DFT results

crystal, space group, system, functional, result
Sn₁₃Te₁₀S₃, R3, -, r2SCAN+rVV10, bulk modulus 33 GPa
LiF, Fm-3m, -, a symmetry test for piezoelectricity, "maximum thickness-extensional electromechanical coupling k_t² 0.0 %; piezoelectric charge coefficient d_33 along the direction of its maximum 0.0 pC/N; abs(d_33) 0.0 pC/N; maximum longitudinal piezoelectric constant e_33 0.00 C/m2; max. clamped-film piezoelectric constant e31,f 0.00 C/m2; largest g_33 over all crystal orientations 0.0 mV m/N"
ZnSiAs₂, P4̄m2, -, G0W0@r2SCAN, G0W0 Fermi surface complexity factor for holes 0.8; minimum directional hole effective mass (G₀W₀) 0.28 m₀; G₀W₀ quasiparticle hole mass in the direction of largest mass 0.40 m₀; assured Fermi surface complexity factor for holes from G0W0 0.8; assured G0W0 hole DOS effective mass 0.28 m₀
Mg5CdS6, C2/m, -, r2SCAN, shear elastic modulus 53 GPa; Young's modulus E 130 GPa
K3HTe, Pm-3m, -, HSE06, theoretical E_g 3.86 eV
GeSi₂O₆, C2/c, -, r2SCAN, crystal density 3.24 g/cm³; decomposition energy ΔE_d (compound minus competing phases) 32 meV atom⁻¹; E_coh per atom 5.95 eV per atom
MoOF4, I4, (110) surface, r2SCAN, surface energy σ 0.05 J m⁻²
Bi₃SbTe₆, P2₁/m, -, r2SCAN+rVV10, net magnetization 0.00 Bohr magnetons per atom
Li₂BaY₂ZrTe₅, P3m1, -, r2SCAN, theoretical E_g 0.00 eV
Ba₂Sc₂O₄(CO₃), P3̄m1, -, r2SCAN, crystal density 4.58 g/cm³; decomposition energy ΔE_d (compound minus competing phases) 141 meV atom⁻¹; E_coh per atom 6.28 eV per atom
(SF₃)(BF₄), Pnma, element: S, the Bethe-Salpeter equation for an X-ray absorption spectrum (on r2SCAN's bands), BSE absorption cross-section at the first S K-edge peak 1.43 Mb
Mg4PdPt, I422, -, r2SCAN, crystal density 5.89 g/cm³; decomposition energy ΔE_d (compound minus competing phases) 16 meV atom⁻¹; E_coh per atom 3.41 eV per atom; DOS at E_F 0.22 per eV per atom
CuBe₃AlO₅, R3m, "temperature: 300, grain: 20", r2SCAN+U, phonon thermal conductivity in the c direction at 300 K from the BTE with r2SCAN+U force constants 34.11 W m⁻¹ K⁻¹
LiCu₂As, F4̄3m, -, PBEsol, crystal density 6.84 g/cm³; decomposition energy ΔE_d (compound minus competing phases) 151 meV atom⁻¹; DOS at E_F 0.27 per eV per atom
ZnGa₃, Cm, spin-orbit: if heavy, isotropic Eliashberg theory in r2SCAN, T_c (isotropic Migdal–Eliashberg) 1.0 K
AcP, Fm3̄m, "temperature: 600, bands: hse06, carriers: electrons, doping: 19", perturbation theory (r2SCAN), ion-clamped dielectric constant passed to AMSET 13.1